compound; symmetry; theory; atomic volume [Å^3/atom]
NbPd6Au2; Immm, #71; DFT-r2SCAN; 15.7
SrRuSn3; I4mm, #107; DFT-PBEsol; 25.3
IrSbP; P21/c, #14; DFT-r2SCAN; 18.7
W3Ir2Ni; Amm2; DFT-r2SCAN; 14.5
Ga3AlP2As2; Fmm2; r2SCANh; 21.4
Zr2AuAg; P4mm, #99; DFT-r2SCAN; 19.9
MgZnSc4Se8; F-43m, #216; DFT-r2SCAN; 24.4
RuZnO4; P2/c, #13; SevenNet-0 (machine-learned potential); 11.0